Computed values

beta-trigermanium tetranitride, Va$_{N}^{×}$ center (site 2 of 2), 28-atom supercell, Ge-rich conditions by SevenNet-0 (machine-learned potential) => defect formation energy 1.93 eV
trigonal HfTa$_2$C$_3$ [#164], (10-10)-oriented surface, 5.5 Å thick film by PBEsol => avg. NN distance r$_{NN}$ 2.038 angstrom, geometric slab thickness excluding atomic radii 4.326 angstrom, shortest nearest-neighbor distance 1.983 angstrom